Computed values

(101) surface of α-cristobalite SiO₂ with 4.9 Q³ silanols/nm², band of the Hf-O stretch of OH bonded to Hf (mixed with the bend of OH bonded to Hf; the 3rd highest in wavenumber of 3 such; 2 modes per cell) at the reacting site before the step Hf-O-H* + SiCl4 → Hf-O-SiCl3* + HCl (earlier: HfCl4 binds at O-H and loses Cl as HCl, then H2O replaces the grafted group's Cl with OH, releasing HCl (three times)), cell area 1.6 nm²; r2SCAN+rVV10 (remark: such values missed their lab check in r2SCAN+rVV10); harmonic wavenumber of the band's lowest mode: 536 cm-1; harmonic wavenumber of the band's highest mode: 552 cm-1; harmonic wavenumber (as seen by a field normal to the surface): 538 cm-1; harmonic wavenumber (as seen by a field parallel to the surface): 546 cm-1